| crystal | case | functional | remark | result |
|---|---|---|---|---|
| NiSi$_{0.5}$Ge$_{0.5}$(10$\bar{1}$)//Si$_{0.5}$Ge$_{0.5}$(111) interface, Se on Ge/Si site | incorporated dose: 1.88x10^14 at/cm2 | r2SCAN meta-GGA | an idealized interface; this method failed its lab check | energy of segregation to the interface from within Si$_{0.5}$Ge$_{0.5}$ -2.55 eV; energy of segregation to the interface from within NiSi$_{0.5}$Ge$_{0.5}$ -1.69 eV; impurity transfer energy from bulk Si$_{0.5}$Ge$_{0.5}$ to bulk NiSi$_{0.5}$Ge$_{0.5}$ -0.86 eV; electron Schottky barrier height shift, doped minus undoped -0.10 eV |
| LiRhO$_2$(0001) [R$\bar{3}$m]/CsICl$_2$(01$\bar{1}$2) [R$\bar{3}$m] interface | - | r2SCAN+rVV10 | - | ideal work of separation 0.34 J/m²; shortest interatomic distance across the interface 2.49 Å; interface dipole -1.60 eV |
| Ir(111) [Fm$\bar{3}$m]/SiO$_2$(100) [I$\bar{4}$2d] interface | - | r2SCAN+rVV10 | - | shortest interatomic distance across the interface 2.08 Å |
| TiSe$_2$(0001) [P$\bar{3}$m1]/In$_6$WO$_{12}$(0001) [R$\bar{3}$] interface | - | r2SCAN+rVV10 | this method failed a lab check: work of separation | ideal work of separation 0.40 J/m² |
| MoO$_2$(101) [P4$_2$/mnm]/GaP(110) [F$\bar{4}$3m] interface | - | r2SCAN+rVV10 | - | shortest interatomic distance across the interface 1.67 Å; interface dipole -1.01 eV |
| crystalline W3AlN4 on amorphous HfO2 with 4.5 O/nm² between them | - | r2SCAN meta-GGA | a learned potential made the glass; this method failed its lab check | effective work function 4.525 eV |
| Au(111) [Fm$\bar{3}$m]/HfO$_2$(001) [P4$_2$/nmc] interface | - | r2SCAN+rVV10 | this method failed a lab check: work of separation | ideal work of separation 0.68 J/m² |
| ErSi/InAs(001) interface | - | r2SCAN meta-GGA | - | areal energy density of the interface -0.32 J/m² |